Computed values

amorphous Ni36Al54O10, melt-quenched / r2SCAN on PBEsol geometries (remark: its elements have begun to separate, so it may depend on the cell's size; a learned potential made the glass) / Fermi-level density of states 0.31 states/(eV atom)
amorphous Ru54Mo36N10, melt-quenched / PBEsol (remark: a learned potential made the glass) / Fermi-level density of states 0.81 states/(eV atom)
Os2Al3 (space group I4/mmm), free-standing 3.09 nm thick (101) film, 51 atomic layers, both faces Al-terminated and cut 0.59 Å above the next Al layer / r2SCAN (remark: magnetic here, unlike the bulk, perhaps spuriously; functionals differ widely on its moments) / electronic density of states at the Fermi energy, N(EF) 0.259 states/(eV atom)
N1 Ta1 (space group Fm3̄m), unsupported (100) film with a thickness of 0.66 nm, made, 3-layer slab / r2SCAN / electronic density of states at the Fermi energy, N(EF) 0.881 states/(eV atom)
Al (space group Fm3̄m), Ti randomly substituted for Al, 2.9 defects per 100 lattice sites / PBEsol / electronic density of states at the Fermi energy, N(EF) 0.43 states/(eV atom)
RhAl (space group Pm-3m), free-standing 1.2 nm diameter [110] nanowire, 36 atoms per repeat, as Al18Rh18 / r2SCAN (remark: magnetic here, unlike the bulk, perhaps spuriously; another spin state competes) / electronic density of states at the Fermi energy, N(EF) 0.471 states/(eV atom)
AuAl2 (space group Fm-3m), free-standing 0.64 nm thick (110) film, 3 atomic layers / PBEsol + non-self-consistent spin-orbit coupling on rescaled r2SCAN geometries / electronic density of states at the Fermi energy, N(EF) 0.448 states/(eV atom)
WC (space group P-6m2), free-standing 1.59 nm diameter [0001] nanowire, 54 atoms per repeat, as W27C27 / PBEsol on rescaled r2SCAN geometries (remark: functionals differ widely on its moments) / electronic density of states at the Fermi energy, N(EF) 0.688 states/(eV atom)
Al1 Ru1 (space group Pm3̄m), Ge randomly substituted for Al, concentration 12% on the aluminum sublattice, 6.1 per 100 sites overall / LDA on PBEsol geometries / electronic density of states at the Fermi energy, N(EF) 0.74 states/(eV atom)
FeSi2 (space group P4/mmm), antisite disorder, long-range order parameter 0.74, where 1 is ordered and 0 random, begun with parallel moments / r2SCAN on PBEsol geometries (remark: not fully relaxed; this functional tends to overestimate metals' moments) / electronic density of states at the Fermi energy, N(EF) 0.31 states/(eV atom) / excess energy per atom over the defect-free crystal 0.209 eV atom⁻¹
N1 W2 (space group I4₁/amd), unsupported (100) film with a thickness of 0.21 nm, made, number of atomic layers N = 1 / RPBE on rescaled r2SCAN geometries / electronic density of states at the Fermi energy, N(EF) 0.945 states/(eV atom)
Ni1 Si2 (space group Fm3̄m), Cu randomly substituted for Si, concentration 9% on the silicon sublattice, 5.8 per 100 sites overall / r2SCAN on PBEsol geometries / electronic density of states at the Fermi energy, N(EF) 0.18 states/(eV atom)
Ta (space group Im3̄m), Pd randomly substituted for Ta, 3.0 defects per 100 lattice sites / LDA on PBEsol geometries / electronic density of states at the Fermi energy, N(EF) 1.1 states/(eV atom)
Mo1 Si2 (space group I4/mmm), site-exchange disorder, long-range order parameter S = 0.50 (S = 1 fully ordered, S = 0 fully random), ferromagnetic starting moments / PBEsol (remark: run without spin, though such a defect may be magnetic; the lattice partly rebuilt itself on relaxing; a cell changed shape, which a film might not allow; relaxed without spin) / electronic density of states at the Fermi energy, N(EF) 0.38 states/(eV atom) / excess energy per atom over the defect-free crystal 0.438 eV atom⁻¹
Ag (space group Fm-3m), free-standing 1.19 nm thick (111) film, 5 atomic layers, with 6.9 O atoms/nm² adsorbed in an ordered layer on the top face / RPBE on rescaled r2SCAN geometries / N(EF) per atom of the conductor 0.339 states/(eV atom)
Al3 Hf1 (space group I4/mmm), unsupported (101) film with a thickness of 1.88 nm, made, D022, 21 layers thick, both faces Al-terminated, termination plane 0.90 Å over the next Al layer / r2SCAN (remark: partly reconstructed from the ideal cut) / electronic density of states at the Fermi energy, N(EF) 0.263 states/(eV atom)
Si2 Ti1 (space group Fddd), Nb randomly substituted for Ti, concentration 9% on the titanium sublattice, 2.9 per 100 sites overall / LDA on PBEsol geometries / electronic density of states at the Fermi energy, N(EF) 0.35 states/(eV atom)
Ir (space group Fm3̄m), V randomly substituted for Ir, 2.9 defects per 100 lattice sites / LDA on PBEsol geometries / electronic density of states at the Fermi energy, N(EF) 0.88 states/(eV atom)
Al3Ir (space group P63/mmc), free-standing 0.45 nm diameter [0001] nanowire, 8 atoms per repeat, as Al6Ir2 / r2SCAN (remark: partly reconstructed from the ideal cut; magnetic here, unlike the bulk, perhaps spuriously; another spin state competes) / electronic density of states at the Fermi energy, N(EF) 0.519 states/(eV atom)
Al1 Ti1 (space group P4/mmm), unsupported Ø 1.14 nm nanowire with [110] axial orientation, made, hkl referred to the four-atom cell, 18 atoms/period (Al₉Ti₉) / RPBE on rescaled r2SCAN geometries / electronic density of states at the Fermi energy, N(EF) 0.703 states/(eV atom)
Si1 Ta2 (space group I4/mcm), unsupported (100) film with a thickness of 0.72 nm, made, 7 atomic planes thick, silicon outermost on each side / r2SCAN / electronic density of states at the Fermi energy, N(EF) 0.671 states/(eV atom)
Al1 Sc1 (space group Pm3̄m), unsupported (100) film with a thickness of 1.86 nm, made, 11 atomic planes thick, aluminum outermost on each side / PBEsol on rescaled r2SCAN geometries / electronic density of states at the Fermi energy, N(EF) 0.429 states/(eV atom)
Pt1 Si1 (space group Pnma), unsupported Ø 0.98 nm nanowire with [100] axial orientation, made, wire stoichiometry Pt₁₄Si₁₄, 28 atoms in the 1D unit cell / PBEsol + non-self-consistent spin-orbit coupling on rescaled r2SCAN geometries (remark: partly reconstructed from the ideal cut) / electronic density of states at the Fermi energy, N(EF) 0.273 states/(eV atom)
Rh1 Si1 (space group Pnma), unsupported (010) film with a thickness of 0.77 nm, made, 5-layer slab / PBEsol on rescaled r2SCAN geometries (remark: functionals differ widely on its moments) / electronic density of states at the Fermi energy, N(EF) 0.629 states/(eV atom)